Relaxed structures from a DFT study of an α-In2Se3-type monolayer of Ga2SSe2 (S-Ga-Se-Ga-Se from the bottom)

They can include metastable forms, forms that only their symmetry keeps from distorting, and reference structures, such as a clean host or a free molecule. Many lattices were held, and may come from another functional.

A free-standing sheet (2 Ga, 1 S and 2 Se atoms), relaxed in r2SCAN+rVV10:
5
Lattice="3.2117 -1.8543 0 3.2117 1.8543 0 0 0 21" pbc="T T F"
S 5.139 0 7.614
Ga 0.856 0 8.68
Se 2.998 0 10.471
Ga 5.139 0 12.25
Se 0.856 0 13.486

A free-standing sheet (2 Ga, 1 S and 2 Se atoms), relaxed in r2SCAN+rVV10:
5
Lattice="3.2117 -1.8543 0 3.2117 1.8543 0 0 0 21" pbc="T T F"
S 4.711 0.742 7.406
Ga 3.64 -1.113 8.502
Se 2.569 0.741 10.126
Ga 2.569 0.742 12.443
Se 4.71 0.742 13.606

A free-standing sheet (2 Ga, 1 S and 2 Se atoms), relaxed in r2SCAN+rVV10:
5
Lattice="3.2117 -1.8543 0 3.2117 1.8543 0 0 0 21" pbc="T T F"
S 0.001 0 7.414
Ga 2.142 0 8.409
Se 2.14 0 10.732
Ga 4.282 0 12.345
Se 0 0 13.6

A free-standing sheet (2 Ga, 1 S and 2 Se atoms), relaxed in r2SCAN+rVV10:
5
Lattice="3.2117 -1.8543 0 3.2117 1.8543 0 0 0 21" pbc="T T F"
S 2.569 0 7.409
Ga 4.71 0 8.401
Se 4.71 0 10.724
Ga 2.569 0 12.338
Se 0.428 0 13.592

A free-standing sheet (2 Ga, 1 S and 2 Se atoms), relaxed in r2SCAN+rVV10 with the lattice free:
5
Lattice="3.1541 -1.821 0 3.1541 1.821 0 0 0 21" pbc="T T F"
S 5.047 0 7.581
Ga 0.841 0 8.673
Se 2.944 0 10.473
Ga 5.047 0 12.256
Se 0.841 0 13.518

A free-standing sheet (2 Ga, 1 S and 2 Se atoms), relaxed in r2SCAN+rVV10 with the lattice free:
5
Lattice="3.212 -1.8544 0 3.212 1.8544 0 0 0 21" pbc="T T F"
S 0 0 7.414
Ga 2.141 0 8.409
Se 2.141 0 10.732
Ga 4.283 0 12.345
Se 0 0 13.6

A free-standing sheet (2 Ga, 1 S and 2 Se atoms), relaxed in r2SCAN+rVV10 with the lattice free:
5
Lattice="3.2142 -1.8557 0 3.2142 1.8557 0 0 0 21" pbc="T T F"
S 2.571 0 7.411
Ga 4.714 0 8.401
Se 4.714 0 10.724
Ga 2.571 0 12.338
Se 0.429 0 13.59

A free-standing sheet (2 Ga, 1 S and 2 Se atoms), relaxed in r2SCAN+rVV10 with the lattice free:
5
Lattice="3.213 -1.855 0 3.213 1.855 0 0 0 21" pbc="T T F"
S 4.712 0.742 7.498
Ga 3.641 -1.113 8.593
Se 2.57 0.742 10.217
Ga 2.57 0.742 12.534
Se 4.712 0.742 13.695

A free-standing sheet (2 Ga, 1 S and 2 Se atoms), relaxed in r2SCAN+rVV10 while held at one point of the path of reversal:
5
Lattice="3.2117 -1.8543 0 3.2117 1.8543 0 0 0 21" pbc="T T F"
S 5.139 0 7.615
Ga 0.856 0 8.683
Se 2.998 0 10.463
Ga 5.139 0 12.253
Se 0.856 0 13.487

A free-standing sheet (2 Ga, 1 S and 2 Se atoms), relaxed in r2SCAN+rVV10 while held at one point of the path of reversal:
5
Lattice="3.2117 -1.8543 0 3.2117 1.8543 0 0 0 21" pbc="T T F"
S 2.522 -1.158 7.34
Ga 1.418 0.728 8.35
Se 2.342 0.203 10.426
Ga 4.88 -0.798 12.491
Se 3.826 1.024 13.672

A free-standing sheet (2 Ga, 1 S and 2 Se atoms), relaxed in r2SCAN:
5
Lattice="3.2257 -1.8624 0 3.2257 1.8624 0 0 0 21" pbc="T T F"
S 5.161 0 7.614
Ga 0.86 0 8.675
Se 3.011 0 10.471
Ga 5.161 0 12.255
Se 0.86 0 13.485

A free-standing sheet (2 Ga, 1 S and 2 Se atoms), relaxed in r2SCAN:
5
Lattice="3.2257 -1.8624 0 3.2257 1.8624 0 0 0 21" pbc="T T F"
S 4.721 0.726 7.409
Ga 3.644 -1.138 8.5
Se 2.578 0.741 10.126
Ga 2.593 0.767 12.447
Se 4.743 0.766 13.603

A free-standing sheet (2 Ga, 1 S and 2 Se atoms), relaxed in r2SCAN:
5
Lattice="3.2257 -1.8624 0 3.2257 1.8624 0 0 0 21" pbc="T T F"
S 0.026 0 7.417
Ga 2.177 0 8.406
Se 2.147 0 10.732
Ga 4.276 0 12.348
Se 6.428 0 13.598

A free-standing sheet (2 Ga, 1 S and 2 Se atoms), relaxed in r2SCAN:
5
Lattice="3.2257 -1.8624 0 3.2257 1.8624 0 0 0 21" pbc="T T F"
S 2.581 0 7.412
Ga 4.731 0 8.398
Se 4.731 0 10.724
Ga 2.581 0 12.341
Se 0.43 0 13.589

A free-standing sheet (2 Ga, 1 S and 2 Se atoms), relaxed in r2SCAN with the lattice free:
5
Lattice="3.166 -1.8279 0 3.166 1.8279 0 0 0 21" pbc="T T F"
S 5.066 0 7.581
Ga 0.844 0 8.668
Se 2.955 0 10.472
Ga 5.066 0 12.261
Se 0.844 0 13.518

A free-standing sheet (2 Ga, 1 S and 2 Se atoms), relaxed in r2SCAN with the lattice free:
5
Lattice="3.2436 -1.8724 0 3.2535 1.8895 0 0 0 21" pbc="T T F"
S 2.673 -1.156 7.385
Ga 1.565 0.753 8.367
Se 2.291 0.17 10.499
Ga 4.844 -0.787 12.541
Se 3.788 1.06 13.707

A free-standing sheet (2 Ga, 1 S and 2 Se atoms), relaxed in r2SCAN with the lattice free:
5
Lattice="3.2257 -1.8624 0 3.2257 1.8624 0 0 0 21" pbc="T T F"
S 0 0 7.417
Ga 2.15 0 8.406
Se 2.151 0 10.732
Ga 4.301 0 12.348
Se 0 0 13.598

A free-standing sheet (2 Ga, 1 S and 2 Se atoms), relaxed in r2SCAN with the lattice free:
5
Lattice="3.2279 -1.8637 0 3.2279 1.8637 0 0 0 21" pbc="T T F"
S 2.582 0 7.413
Ga 4.734 0 8.398
Se 4.734 0 10.725
Ga 2.582 0 12.34
Se 0.43 0 13.588

A free-standing sheet (2 Ga, 1 S and 2 Se atoms), relaxed in r2SCAN with the lattice free:
5
Lattice="3.2269 -1.863 0 3.2269 1.863 0 0 0 21" pbc="T T F"
S 4.733 0.745 7.5
Ga 3.657 -1.118 8.591
Se 2.581 0.745 10.216
Ga 2.581 0.745 12.537
Se 4.733 0.745 13.693

A free-standing sheet (2 Ga, 1 S and 2 Se atoms), relaxed in r2SCAN while held at one point of the path of reversal:
5
Lattice="3.2257 -1.8624 0 3.2257 1.8624 0 0 0 21" pbc="T T F"
S 5.161 0 7.615
Ga 0.86 0 8.678
Se 3.011 0 10.463
Ga 5.161 0 12.258
Se 0.86 0 13.486

A free-standing sheet (2 Ga, 1 S and 2 Se atoms), relaxed in r2SCAN while held at one point of the path of reversal:
5
Lattice="3.2257 -1.8624 0 3.2257 1.8624 0 0 0 21" pbc="T T F"
S 2.548 -1.147 7.335
Ga 1.438 0.745 8.338
Se 2.333 0.212 10.425
Ga 4.897 -0.82 12.503
Se 3.838 1.01 13.677

A free-standing sheet (2 Ga, 1 S and 2 Se atoms), relaxed in PBEsol:
5
Lattice="3.2058 -1.8509 0 3.2058 1.8509 0 0 0 21" pbc="T T F"
S 5.129 0 7.619
Ga 0.855 0 8.691
Se 2.992 0 10.471
Ga 5.129 0 12.236
Se 0.855 0 13.483

A free-standing sheet (2 Ga, 1 S and 2 Se atoms), relaxed in PBEsol:
5
Lattice="3.2058 -1.8509 0 3.2058 1.8509 0 0 0 21" pbc="T T F"
S 4.703 0.74 7.4
Ga 3.633 -1.111 8.503
Se 2.564 0.74 10.108
Ga 2.565 0.741 12.435
Se 4.701 0.741 13.612

A free-standing sheet (2 Ga, 1 S and 2 Se atoms), relaxed in PBEsol:
5
Lattice="3.2058 -1.8509 0 3.2058 1.8509 0 0 0 21" pbc="T T F"
S 0 0 7.404
Ga 2.137 0 8.411
Se 2.138 0 10.744
Ga 4.274 0 12.337
Se -0.001 0 13.603

A free-standing sheet (2 Ga, 1 S and 2 Se atoms), relaxed in PBEsol:
5
Lattice="3.2058 -1.8509 0 3.2058 1.8509 0 0 0 21" pbc="T T F"
S 2.565 0 7.404
Ga 4.702 0 8.407
Se 4.702 0 10.74
Ga 2.565 0 12.334
Se 0.427 0 13.597

A free-standing sheet (2 Ga, 1 S and 2 Se atoms), relaxed in PBEsol with the lattice free:
5
Lattice="3.13 -1.8071 0 3.13 1.8071 0 0 0 21" pbc="T T F"
S 5.008 0 7.558
Ga 0.835 0 8.662
Se 2.921 0 10.487
Ga 5.008 0 12.238
Se 0.835 0 13.554

A free-standing sheet (2 Ga, 1 S and 2 Se atoms), relaxed in PBEsol with the lattice free:
5
Lattice="3.206 -1.851 0 3.206 1.851 0 0 0 21" pbc="T T F"
S 0 0 7.404
Ga 2.137 0 8.411
Se 2.137 0 10.744
Ga 4.275 0 12.337
Se 0 0 13.603

A free-standing sheet (2 Ga, 1 S and 2 Se atoms), relaxed in PBEsol with the lattice free:
5
Lattice="3.2094 -1.8529 0 3.2094 1.8529 0 0 0 21" pbc="T T F"
S 2.568 0 7.406
Ga 4.707 0 8.407
Se 4.707 0 10.74
Ga 2.568 0 12.333
Se 0.428 0 13.595

A free-standing sheet (2 Ga, 1 S and 2 Se atoms), relaxed in PBEsol with the lattice free:
5
Lattice="3.2076 -1.8519 0 3.2076 1.8519 0 0 0 21" pbc="T T F"
S 4.705 0.741 7.493
Ga 3.635 -1.111 8.596
Se 2.566 0.741 10.2
Ga 2.566 0.741 12.527
Se 4.705 0.741 13.703

A free-standing sheet (2 Ga, 1 S and 2 Se atoms), relaxed in PBEsol while held at one point of the path of reversal:
5
Lattice="3.2058 -1.8509 0 3.2058 1.8509 0 0 0 21" pbc="T T F"
S 5.129 0 7.621
Ga 0.855 0 8.694
Se 2.992 0 10.463
Ga 5.129 0 12.238
Se 0.855 0 13.484

A free-standing sheet (2 Ga, 1 S and 2 Se atoms), relaxed in PBEsol while held at one point of the path of reversal:
5
Lattice="3.2058 -1.8509 0 3.2058 1.8509 0 0 0 21" pbc="T T F"
S 2.45 -1.231 7.368
Ga 1.346 0.656 8.388
Se 2.366 0.13 10.431
Ga 4.931 -0.683 12.443
Se 3.868 1.127 13.645

A free-standing sheet (2 Ga, 1 S and 2 Se atoms), relaxed in PBEsol while held at one point of the path of reversal:
5
Lattice="3.2058 -1.8509 0 3.2058 1.8509 0 0 0 21" pbc="T T F"
S 5.327 0.157 7.5
Ga 1.031 0.149 8.544
Se 2.527 0.084 10.446
Ga 5.205 -0.171 12.268
Se 0.871 -0.219 13.513

A free-standing sheet (2 Ga, 1 S and 2 Se atoms), relaxed in LDA:
5
Lattice="3.1766 -1.834 0 3.1766 1.834 0 0 0 21" pbc="T T F"
S 5.083 0 7.632
Ga 0.847 0 8.697
Se 2.965 0 10.478
Ga 5.083 0 12.22
Se 0.847 0 13.473

A free-standing sheet (2 Ga, 1 S and 2 Se atoms), relaxed in LDA:
5
Lattice="3.1766 -1.834 0 3.1766 1.834 0 0 0 21" pbc="T T F"
S 4.659 0.733 7.421
Ga 3.6 -1.101 8.519
Se 2.541 0.733 10.112
Ga 2.542 0.734 12.423
Se 4.659 0.734 13.591

A free-standing sheet (2 Ga, 1 S and 2 Se atoms), relaxed in LDA:
5
Lattice="3.1766 -1.834 0 3.1766 1.834 0 0 0 21" pbc="T T F"
S 0.001 0 7.426
Ga 2.119 0 8.425
Se 2.118 0 10.742
Ga 4.235 0 12.324
Se 6.353 0 13.583

A free-standing sheet (2 Ga, 1 S and 2 Se atoms), relaxed in LDA:
5
Lattice="3.1766 -1.834 0 3.1766 1.834 0 0 0 21" pbc="T T F"
S 2.541 0 7.425
Ga 4.659 0 8.421
Se 4.659 0 10.737
Ga 2.541 0 12.319
Se 0.424 0 13.576

A free-standing sheet (2 Ga, 1 S and 2 Se atoms), relaxed in LDA with the lattice free:
5
Lattice="3.1041 -1.7921 0 3.1041 1.7921 0 0 0 21" pbc="T T F"
S 4.967 0 7.581
Ga 0.828 0 8.678
Se 2.897 0 10.488
Ga 4.967 0 12.222
Se 0.828 0 13.531

A free-standing sheet (2 Ga, 1 S and 2 Se atoms), relaxed in LDA with the lattice free:
5
Lattice="3.1766 -1.8339 0 3.1766 1.8339 0 0 0 21" pbc="T T F"
S 0 0 7.426
Ga 2.118 0 8.425
Se 2.117 0 10.742
Ga 4.236 0 12.324
Se 0 0 13.583

A free-standing sheet (2 Ga, 1 S and 2 Se atoms), relaxed in LDA with the lattice free:
5
Lattice="3.1802 -1.8361 0 3.1802 1.8361 0 0 0 21" pbc="T T F"
S 2.544 0 7.427
Ga 4.664 0 8.421
Se 4.664 0 10.737
Ga 2.544 0 12.319
Se 0.424 0 13.574

A free-standing sheet (2 Ga, 1 S and 2 Se atoms), relaxed in LDA with the lattice free:
5
Lattice="3.1785 -1.8351 0 3.1785 1.8351 0 0 0 21" pbc="T T F"
S 4.662 0.734 7.514
Ga 3.602 -1.101 8.611
Se 2.543 0.734 10.203
Ga 2.543 0.734 12.514
Se 4.662 0.734 13.681

A free-standing sheet (2 Ga, 1 S and 2 Se atoms), relaxed in LDA while held at one point of the path of reversal:
5
Lattice="3.1766 -1.834 0 3.1766 1.834 0 0 0 21" pbc="T T F"
S 5.083 0 7.637
Ga 0.847 0 8.705
Se 2.965 0 10.462
Ga 5.083 0 12.226
Se 0.847 0 13.47

A free-standing sheet (2 Ga, 1 S and 2 Se atoms), relaxed in LDA while held at one point of the path of reversal:
5
Lattice="3.1766 -1.834 0 3.1766 1.834 0 0 0 21" pbc="T T F"
S 5.243 0.109 7.535
Ga 0.989 0.095 8.576
Se 2.528 0.077 10.442
Ga 5.181 -0.121 12.237
Se 0.884 -0.161 13.478

A free-standing sheet (2 Ga, 1 S and 2 Se atoms), relaxed in LDA while held at one point of the path of reversal:
5
Lattice="3.1766 -1.834 0 3.1766 1.834 0 0 0 21" pbc="T T F"
S 2.389 -1.271 7.405
Ga 1.298 0.595 8.419
Se 2.368 0.121 10.436
Ga 4.915 -0.619 12.41
Se 3.855 1.174 13.607

A free-standing sheet (8 Ga, 4 S and 8 Se atoms), loosely relaxed in r2SCAN+rVV10:
20
Lattice="6.4234 -3.7085 0 6.4234 3.7085 0 0 0 21" pbc="T T F"
S 6.094 -3.157 6.709
S 2.907 -1.303 6.698
S 9.33 -1.303 6.698
S 6.094 0.552 6.71
Ga 1.807 0.551 7.637
Ga 8.23 0.551 7.636
Ga 5.043 -1.302 7.758
Ga 5.043 2.406 7.758
Se 4.828 -1.308 10.046
Se 2.007 0.549 9.98
Se 8.43 0.549 9.98
Se 4.829 2.4 10.047
Ga 7.038 -1.305 10.779
Ga 7.038 2.403 10.779
Se 7.399 -1.29 13.074
Se 7.4 2.418 13.075
Ga 5.171 -1.291 13.673
Ga 5.171 2.418 13.673
Se 3.849 0.563 14.115
Se 10.28 0.563 14.138

A free-standing sheet (4 Ga, 2 S and 4 Se atoms), loosely relaxed in r2SCAN+rVV10:
10
Lattice="3.2117 -1.8543 0 6.4234 3.7085 0 0 0 21" pbc="T T F"
S 0.331 0.114 7.073
Ga 2.544 0.237 7.328
S 6.844 0.267 7.638
Ga 3.587 2.049 9.837
Se 5.897 2.342 10.612
Se 2.493 0.154 10.652
Ga 2.6 0.342 12.929
Ga 5.793 2.162 12.96
Se 4.733 0.329 14.126
Se 7.945 2.182 14.089
